First-principles data

1. orthorhombic MgSiN₂(100)/orthorhombic AlGaN₂(010) [wurtzite (10-10)]: r2SCAN+rVV10 work of separation W_sep 4.15 J/m2, d_min (film–substrate) 1.80 angstrom, potential step due to the interface dipole -0.728 eV
2. hexagonal NbSe₂(0001)/fluorite-type HgF₂(111): r2SCAN+rVV10 (remark: this method failed a lab check: work of separation) work of separation W_sep 0.406 J/m2
3. cubic ScN(100)/orthorhombic CaSc₂O₄(001): r2SCAN+rVV10 work of separation W_sep 2.16 J/m2, d_min (film–substrate) 2.11 angstrom, potential step due to the interface dipole -1.07 eV
4. cubic BaNbO₃(100)/fcc Co(111), coincidence cell 3: r2SCAN+rVV10 work of separation W_sep 2.27 J/m2, d_min (film–substrate) 2.08 angstrom, work function difference (BaNbO₃ minus Co) -2.57 eV
5. fcc Pt(111)/cubic ZrC(100): r2SCAN+rVV10 work of separation W_sep 3.55 J/m2, d_min (film–substrate) 2.08 angstrom, work function difference (Pt minus ZrC) 1.76 eV
6. P-3m1 MgBr2(0001) on P21/m ZrSe3(001): r2SCAN+rVV10 work of separation W_sep 0.215 J/m2, d_min (film–substrate) 3.67 angstrom, potential step due to the interface dipole -0.0343 eV
7. P21/m ZrS3(001) on P2/c ScTaO4(110): r2SCAN+rVV10 work of separation W_sep 0.405 J/m2, d_min (film–substrate) 3.09 angstrom, potential step due to the interface dipole -0.777 eV
8. Ta(110) on Sr-ended SrHfO3(010) (orthorhombic perovskite structure): r2SCAN+rVV10 (remark: this method failed a lab check: a work of adhesion's change between two substrates) work of separation W_sep 1.38 J/m2, adhesion work (no more than twice the surface energy of the metal) 1.38 J/m2, contact angle θ 121 °
9. fcc Au(100)/cubic CsBr(110), coincidence cell 2: r2SCAN+rVV10 (remark: this method failed a lab check: work of separation) work of separation W_sep 0.508 J/m2
10. P63mc ZnO(11-20) on Pa-3 FeS2(100): r2SCAN+rVV10 work of separation W_sep 1.90 J/m2, d_min (film–substrate) 2.16 angstrom, potential step due to the interface dipole -0.153 eV
11. tetragonal MgF₂(100)/trirutile ZnSb₂O₆(100): r2SCAN+rVV10 work of separation W_sep 2.14 J/m2, d_min (film–substrate) 1.98 angstrom, potential step due to the interface dipole -0.121 eV
12. rhombohedral Bi₄Te₃(101̄4)/cubic PbSe(111): r2SCAN+rVV10 work of separation W_sep 0.401 J/m2, d_min (film–substrate) 3.30 angstrom, potential step due to the interface dipole 0.452 eV
13. tetragonal MgF₂(100)/tetragonal LaOBr(001): r2SCAN+rVV10 work of separation W_sep 0.142 J/m2, d_min (film–substrate) 2.95 angstrom, potential step due to the interface dipole 0.399 eV
14. cubic KMgF₃(100)/monoclinic Y₂Si₂O₇(110): r2SCAN+rVV10 work of separation W_sep 1.14 J/m2, d_min (film–substrate) 1.98 angstrom, potential step due to the interface dipole -0.521 eV
15. hexagonal Ti₃Se₄(101̄0)/cubic SrF₂(111): r2SCAN+rVV10 (remark: this method failed a lab check: work of separation) work of separation W_sep 0.655 J/m2
16. TiO₂(101) [P4₂/mnm]/orthorhombic LaGaO₃(110): r2SCAN+rVV10 work of separation W_sep 1.93 J/m2, d_min (film–substrate) 1.88 angstrom, potential step due to the interface dipole 1.09 eV